First-principles data

α-cristobalite SiO2(101) with 4.9 single silanols per nm², band of the torsion of CH3 bonded to N (mixed with the skeletal bend at Hf bonded to three N and two O; rock of CH3 bonded to N; 2 modes per cell) at the reacting site after the step B-O-H* + Hf(NMe2)4 → B-O-Hf(NMe2)3* + HNMe2 (earlier: BCl3 binds at O-H and loses Cl as HCl, then H2O replaces the grafted group's Cl with OH, releasing HCl (twice)), 1.6 nm² cell by r2SCAN+rVV10 (remark: such values missed their lab check in r2SCAN+rVV10; the product may have lower forms; less sure, as it couples to atoms that were held) -> ω_harm (intensity-weighted mean) 332 cm^-1, ω_harm (D in place of H) 286 cm^-1